compound	space group	system	theory	remark	result
sinoite (Si$_{2}$ON$_{2}$)	-	B$_{\mathrm{N}}$, growth conditions chosen to minimise the dopant's formation energy, chemical potentials of -0.45 eV (B) and -2.3 eV (N) referenced to the elements	r2SCAN with HSE06 band edges	not checked against measurements	formation energy with Fermi level at valence band top (charge +2) 2.40 eV; formation energy with Fermi level at valence band top (charge +1) 3.02 eV; formation energy with Fermi level at valence band top (charge 0) 3.68 eV; formation energy with Fermi level at valence band top (charge -1) 6.83 eV; formation energy with Fermi level at valence band top (charge -2) 12.03 eV; formation energy with Fermi level in mid gap 3.53 eV
m-ZrO$_{2}$	-	Mn$_{\mathrm{Zr}}$, growth conditions chosen to minimise the dopant's formation energy, chemical potentials of -2.88 eV (Mn) and -7.92 eV (Zr) referenced to the elements	r2SCAN with HSE06 band edges	not checked against measurements	formation energy with Fermi level at valence band top (charge +2) 0.17 eV; formation energy with Fermi level at valence band top (charge +1) 0.63 eV; formation energy with Fermi level at valence band top (charge 0) 1.33 eV; formation energy with Fermi level at valence band top (charge -1) 3.76 eV; formation energy with Fermi level at valence band top (charge -2) 6.78 eV; formation energy with Fermi level in mid gap 1.15 eV
cubic AlAs	-	Sb$_{\mathrm{Al}}$, growth conditions chosen to minimise the dopant's formation energy, chemical potentials of 0 eV (Sb) and -1.25 eV (Al) referenced to the elements	r2SCAN with HSE06 band edges	not checked against measurements	formation energy with Fermi level at valence band top (charge +2) -0.48 eV; formation energy with Fermi level at valence band top (charge +1) 0.41 eV; formation energy with Fermi level at valence band top (charge 0) 1.82 eV; formation energy with Fermi level at valence band top (charge -1) 3.98 eV; formation energy with Fermi level at valence band top (charge -2) 6.58 eV; formation energy with Fermi level in mid gap 1.46 eV
rutile GeO$_{2}$	P4$_{2}$/mnm	C$_{\mathrm{i}}$, growth conditions chosen to minimise the dopant's formation energy, C chemical potential 0 eV referenced to the element	r2SCAN with HSE06 band edges	a lower state may be missing; an unsure finite-size correction; not checked against measurements	formation energy with Fermi level at valence band top (charge +4) -3.45 eV
cubic Sc2O3	Ia-3	P on O's site, with the pure elements as reservoirs	HSE06 hybrid DFT	an unsure finite-size correction; not checked against measurements	formation energy with Fermi level at valence band top (charge +5) -6.41 eV
rutile SnO2	P42/mnm	interstitial Mg, in the growth that favours it most, with chemical potentials relative to the elements of -3.18 eV for Mg	r2SCAN with HSE06 band edges	a lower state may be missing; not checked against measurements	formation energy with Fermi level at valence band top (charge +2) -3.49 eV; formation energy with Fermi level in mid gap -0.64 eV
FeSi-type RuSi	P2$_{1}$3	O$_{\mathrm{Si}}$, growth conditions chosen to minimise the dopant's formation energy, chemical potentials of -3.87 eV (O) and -1.32 eV (Si) referenced to the elements	r2SCAN with HSE06 band edges	an unsure finite-size correction; not checked against measurements	formation energy with Fermi level at valence band top (charge 0) 4.03 eV; formation energy with Fermi level in mid gap 4.03 eV
WO$_{3}$	P2$_{1}$/c	Hf$_{\mathrm{W}}$, growth conditions chosen to minimise the dopant's formation energy, chemical potentials of -9.21 eV (Hf) and -5.96 eV (W) referenced to the elements	r2SCAN with HSE06 band edges	not checked against measurements	formation energy with Fermi level at valence band top (charge +2) 1.69 eV; formation energy with Fermi level at valence band top (charge +1) 2.40 eV; formation energy with Fermi level at valence band top (charge -1) 4.85 eV; formation energy with Fermi level at valence band top (charge -2) 5.87 eV; formation energy with Fermi level in mid gap 2.76 eV
HfSiO4	I41/amd	Zn on Hf's site, in the growth that favours it most, with chemical potentials relative to the elements of -2.3 eV for Zn and -9.45 eV for Hf	r2SCAN with HSE06 band edges + a polaron self-interaction correction	not checked against measurements	formation energy with Fermi level at valence band top (charge -1) 6.06 eV
monoclinic HfO$_{2}$	P2$_{1}$/c	Re$_{\mathrm{Hf}}$, growth conditions chosen to minimise the dopant's formation energy, chemical potentials of 0 eV (Re) and -6.48 eV (Hf) referenced to the elements	r2SCAN with HSE06 band edges	not checked against measurements	formation energy with Fermi level at valence band top (charge -3) 15.55 eV; formation energy with Fermi level in mid gap 1.27 eV
gamma-InSe	R3m	I$_{\mathrm{Se}}$, Wyckoff 3a site with 3 In neighbours, mean distance 2.65 Å, under the most favourable growth conditions, Δμ_I = -1.06 eV and Δμ_Se = -1.31 eV relative to the elemental phases	r2SCAN+rVV10 with HSE06 band edges + a hydrogenic model with r2SCAN's band mass	not checked against measurements	formation energy with Fermi level at valence band top (charge 0) 1.21 eV
4H-SiC	-	Sb$_{\mathrm{C}}$, Wyckoff 2b site with 4 Si neighbours, mean distance 1.88 Å, under the most favourable growth conditions, Δμ_Sb = 0 eV and Δμ_C = -0.59 eV relative to the elemental phases	r2SCAN with HSE06 band edges	not converged with the cell's size; not checked against measurements	formation energy with Fermi level at valence band top (charge +1) 4.89 eV; formation energy with Fermi level at valence band top (charge 0) 7.92 eV; formation energy with Fermi level in mid gap 6.46 eV
wurtzite CdS	P63mc	Hf on Cd's site, in the growth that favours it most, with chemical potentials relative to the elements of -2.27 eV for Hf and 0 eV for Cd	r2SCAN+rVV10 with HSE06 band edges	not checked against measurements	formation energy with Fermi level at valence band top (charge +2) -1.97 eV; formation energy with Fermi level in mid gap 0.26 eV
B-Ta$_{2}$O$_{5}$	-	Ba$_{\mathrm{Ta}}$, growth conditions chosen to minimise the dopant's formation energy, chemical potentials of -6.8 eV (Ba) and -8.07 eV (Ta) referenced to the elements	r2SCAN with HSE06 band edges	not converged with the cell's size; not checked against measurements	formation energy with Fermi level at valence band top (charge 0) 6.15 eV; formation energy with Fermi level at valence band top (charge -2) 10.93 eV; formation energy with Fermi level at valence band top (charge -3) 12.44 eV
2H-MoSe$_{2}$	P6$_{3}$/mmc	As$_{\mathrm{Mo}}$, growth conditions chosen to minimise the dopant's formation energy, chemical potentials of -0.34 eV (As) and -2.27 eV (Mo) referenced to the elements	r2SCAN+rVV10 with HSE06 band edges	not checked against measurements	formation energy with Fermi level at valence band top (charge 0) 2.88 eV; formation energy with Fermi level at valence band top (charge -1) 3.49 eV; formation energy with Fermi level in mid gap 2.79 eV
anatase (TiO$_{2}$)	-	Si$_{\mathrm{O}}$, growth conditions chosen to minimise the dopant's formation energy, chemical potentials of -1.08 eV (Si) and -3.99 eV (O) referenced to the elements	r2SCAN with HSE06 band edges	an unsure finite-size correction; not checked against measurements	formation energy with Fermi level at valence band top (charge +6) -19.04 eV; formation energy with Fermi level in mid gap -8.14 eV
tungstenite (WS$_{2}$)	P6$_{3}$/mmc	Gd$_{\mathrm{W}}$, Δμ$_{i}$ = 0 for all elements, relative to the elemental phases	HSE06 hybrid DFT	a hybrid suits this metal reservoir poorly; the guest's 4f shell is frozen; not checked against measurements	formation energy with Fermi level at valence band top (charge -2) 2.30 eV; formation energy with Fermi level at valence band top (charge -3) 3.86 eV
alpha-GeSe	Pnma	O$_{\mathrm{Se}}$, growth conditions chosen to minimise the dopant's formation energy, chemical potentials of -2.85 eV (O) and -0.45 eV (Se) referenced to the elements	r2SCAN+rVV10 with HSE06 band edges	not checked against measurements	formation energy with Fermi level at valence band top (charge 0) 1.19 eV; formation energy with Fermi level at valence band top (charge -1) 2.61 eV; formation energy with Fermi level at valence band top (charge -2) 3.86 eV; formation energy with Fermi level in mid gap 1.19 eV
macedonite (PbTiO$_{3}$)	-	Nb$_{\mathrm{Ti}}$, growth conditions chosen to minimise the dopant's formation energy, chemical potentials of -3.69 eV (Nb) and -4.66 eV (Ti) referenced to the elements	r2SCAN with HSE06 band edges	not checked against measurements	formation energy with Fermi level at valence band top (charge +1) -1.80 eV; formation energy with Fermi level in mid gap -0.28 eV
rhombohedral YOF	R$\bar{3}$m	La$_{\mathrm{Y}}$, growth conditions chosen to minimise the dopant's formation energy, chemical potentials of 0 eV (La) and -0.19 eV (Y) referenced to the elements	r2SCAN with HSE06 band edges	an unsure finite-size correction; not checked against measurements	formation energy with Fermi level at valence band top (charge +3) -0.78 eV
ordered Ga$_{0.125}$Al$_{0.875}$N	Cm	La$_{\mathrm{Al}}$, ordered alloy, 2a site coordinated by 4 N at an average distance of 1.90 Å, under the growth conditions most favorable for this defect, Δμ_La = -2.21 eV and Δμ_Al = -2.23 eV relative to the elemental phases	r2SCAN with HSE06 band edges + a polaron self-interaction correction	not converged with the cell's size; not checked against measurements	formation energy with Fermi level at valence band top (charge +1) 2.36 eV
cubic Dy$_{2}$O$_{3}$	-	Mo$_{\mathrm{i}}$, Δμ$_{i}$ = 0 for all elements, relative to the elemental phases	HSE06 hybrid DFT	a lower state may be missing; a hybrid suits this metal reservoir poorly; the guest's 4f shell is frozen; not checked against measurements	formation energy with Fermi level at valence band top (charge +1) 1.03 eV; formation energy with Fermi level at valence band top (charge 0) 5.28 eV
cristobalite-like GeSe$_{2}$	I$\bar{4}$2d	B$_{\mathrm{i}}$, growth conditions chosen to minimise the dopant's formation energy, B chemical potential -0.11 eV referenced to the element	r2SCAN+rVV10 with HSE06 band edges	a lower state may be missing; the guest may have taken a host atom's site; not checked against measurements	formation energy with Fermi level at valence band top (charge +2) 0.46 eV; formation energy with Fermi level at valence band top (charge +1) 0.94 eV
alpha-Si$_{3}$N$_{4}$	-	H$_{\mathrm{i}}$, growth conditions chosen to minimise the dopant's formation energy, H chemical potential -0.71 eV referenced to the element	r2SCAN with HSE06 band edges	a lower state may be missing; not checked against measurements	formation energy with Fermi level at valence band top (charge +1) -1.26 eV; formation energy with Fermi level at valence band top (charge 0) 3.09 eV; formation energy with Fermi level at valence band top (charge -1) 6.22 eV; formation energy with Fermi level in mid gap 1.80 eV